| formula | case | functional | remark | result |
|---|---|---|---|---|
| O dangling bond (backed by one Si) with added H near the interface of amorphous SiO2 on monolayer MoS2 | 1.1 Å from interface 1 on the amorphous SiO2 side | HISS | one site in one model; includes a wider rearrangement of the stack; the defect moves or rebonds away from this site; a lower structure may be missing; the same calculation in HSE06 missed its lab check | binding energy (positive if bound) relative to a free H atom (Fermi level at the VBM of monolayer MoS2) 5.27 eV |
| C_Si–H complex near the interface between SiO2 and the polar faces of 4H-SiC | depth 3.8 Å in the 4H-SiC, SiO2 on C-face (000-1), interface 2 | HISS | one site in one model; its depth differs with its charge; the passivant doesn't stay bonded at the defect; not checked against measurements | binding energy (positive if bound) relative to a free H atom (charge +1 before and after) 3.65 eV |
| substitutional C on an O site with added H near the amorphous Al2O3/amorphous InGaZnO4 interface | 1.2 Å from interface 1 on the amorphous InGaZnO4 side | HISS | one site in one model; includes a wider rearrangement of the stack; not checked against measurements | binding energy (positive if bound) relative to a free H atom (charge +4 before and after) 1.33 eV; binding energy (positive if bound) relative to a free H atom (charge +3 before and after) 3.48 eV |